Simulation summary

Ni8Zn5HgGe2 (Cmmm, #65), +2.4% biaxial strain in the (001) plane by r²SCAN → lattice parameter a 6.601 Å, b lattice parameter 11.15 Å, lattice parameter c 5.401 Å, calculated density 9.542 g/cm^3, mean nearest-neighbour distance 2.496 Å, minimum first-shell coordination distance d_min of Ni 2.464 Å
AlFeO3 (R-3c, #167) by HSE06 → calculated bandgap energy 2.81 eV
CaTiIrAl (P4/nmm, #129) by r²SCAN+rVV10 (remark: doubtful) → density of states N(E) averaged over approximately EF ± 0.4 eV 0.345 states/eV per atom
Al2BN2Sb (P3m1, #156) by PBEsol → formation energy -0.48 eV atom⁻¹
KNaCu2S2 (Pmma, #51), Cm order with 57% unlike pairs by PBEsol (remark: doubtful: it relaxed to a cell whose proportions differ from the given one's by over 8%) → total energy with respect to the Imm2-ordered phase 0.082 meV/atom
MgCdZn4Se6 (P3m1), -0.75% uniaxial strain along [1-100] by HSE06 → lattice parameter a 4.083 Å, lattice parameter c 20.25 Å, calculated density 4.926 g/cm^3, mean nearest-neighbour distance 2.486 Å, minimum first-shell coordination distance d_min of Mg 2.533 Å, maximum distance from Mg to its first-shell neighbors 2.576 Å
NaNbO3 (Pm-3m) by r²SCAN+D3(BJ) (remark: doubtful) → directionally averaged hole effective mass (harmonic mean) 1.580 mₑ
MnNi14Sn (P4/mmm) by BEEF-vdW → magnetic moment per atom 0.63 μB per atom
RuNi4Al5 (P4/mmm), +1.5% uniaxial strain along [001] by r²SCAN → average lateral strain -0.542 %
BaBe2ZnB2O6F2 (P-3, #147), at 2 GPa by vdW-DF2 → calculated bandgap energy 5.39 eV
WNbSeTe3 (P3m1, #156) by rev-vdW-DF2 → calculated density 8.274 g/cm^3, mean nearest-neighbour distance 2.725 Å, lattice parameter a 3.521 Å, lattice parameter c 27.61 Å, Nb-site bond length averaged over the 6 nearest neighbours 2.787 Å
NbMoC2 (P-6m2, #187) by LDA (remark: doubtful: it includes the strain energy of another functional's geometry) → total energy with respect to the P-62m-ordered phase -19.52 meV/atom